Within r2SCAN meta-GGA, cubic UNi4Pt in F-43m, cubic is found to have a density of 14.02 g cm⁻³, a signed distance to the hull of all other phases (positive above) of -51 meV atom⁻¹, a cohesion energy of 5.36 eV/atom and a total DOS at the Fermi energy of 0.65 per eV per atom.